Simulation summary

[RPA@r2SCAN] TiV2Cu (P4mm): formation energy = 0.04 eV per atom